DFT results

Compound, Symmetry, Theory, Volume [Å³ per atom]
In3Li, No. 139, DFT (r2SCAN), 23
RbCsSeO4, No. 164, DFT (r2SCAN), 21